First-principles data

LaRh2B in P6222 was studied in r2SCAN meta-GGA, where its electrons per atom (filled shells, La 5d) equals 2.0, its band centre from the Fermi level (filled shells, La 5d) equals -2.70 eV, its electrons per atom (filled shells, La 4f) equals 0.2, its band centre from the Fermi level (filled shells, La 4f) equals -1.90 eV, its electrons per atom (filled shells, Rh 4d) equals 8.3 and its band centre from the Fermi level (filled shells, Rh 4d) equals -2.42 eV.
CaLaMg2Ge2 in P-3m1 was studied in r2SCAN meta-GGA, where its electrons per atom (filled shells, Ge 4p) equals 4.0 and its band centre from the Fermi level (filled shells, Ge 4p) equals -2.46 eV.
CsCaMnCl6 in C2 was studied in r²SCAN+U+rVV10, where its electrons per atom (filled shells, Cs 5p) equals 6.0, its band centre from the valence band top (filled shells, Cs 5p) equals -6.41 eV, its electrons per atom (filled shells, Mn 3d) equals 5.0, its band centre from the valence band top (filled shells, Mn 3d) equals -3.71 eV, its electrons per atom (filled shells, Cl 3p) equals 5.6 and its band centre from the valence band top (filled shells, Cl 3p) equals -1.78 eV.
Within r2SCAN meta-GGA, Ba2Cu2O5 in Pna21 is found to have an electrons per atom (filled shells, Ba 5p) of 5.9, a band centre from the valence band top (filled shells, Ba 5p) of -10.61 eV, an electrons per atom (filled shells, Cu 3d) of 9.0, a band centre from the valence band top (filled shells, Cu 3d) of -2.96 eV, an electrons per atom (filled shells, O 2p) of 5.1 and a band centre from the valence band top (filled shells, O 2p) of -2.04 eV.
Within r²SCAN+U+rVV10, C5H11MnNO6 in Cc is found to have an electrons per atom (filled shells, C 2p) of 2.4, a band centre from the valence band top (filled shells, C 2p) of -6.61 eV, an electrons per atom (filled shells, O 2p) of 4.8 and a band centre from the valence band top (filled shells, O 2p) of -4.46 eV.
Ta2RhAu in I4/mmm was studied in r2SCAN meta-GGA, where its electrons per atom (filled shells, Ta 5d) equals 4.0, its band centre from the Fermi level (filled shells, Ta 5d) equals -2.54 eV, its electrons per atom (filled shells, Rh 4d) equals 8.3, its band centre from the Fermi level (filled shells, Rh 4d) equals -3.02 eV, its electrons per atom (filled shells, Au 5d) equals 9.4 and its band centre from the Fermi level (filled shells, Au 5d) equals -5.98 eV.
Within r²SCAN+U, Sr2LaCoMnO7 in Cm is found to have an electrons per atom (filled shells, La 5d) of 1.2, a band centre from the Fermi level (filled shells, La 5d) of -3.23 eV, an electrons per atom (filled shells, La 4f) of 0.2, a band centre from the Fermi level (filled shells, La 4f) of -2.43 eV, an electrons per atom (filled shells, Co 3d) of 7.0 and a band centre from the Fermi level (filled shells, Co 3d) of -3.79 eV.
Within r²SCAN+rVV10, Cs2Cu2CrTe4 in C2/m is found to have an electrons per atom (filled shells, Cs 5p) of 6.0, a band centre from the Fermi level (filled shells, Cs 5p) of -9.20 eV, an electrons per atom (filled shells, Cu 3d) of 9.8, a band centre from the Fermi level (filled shells, Cu 3d) of -2.41 eV, an electrons per atom (filled shells, Cr 3d) of 4.8 and a band centre from the Fermi level (filled shells, Cr 3d) of -2.05 eV.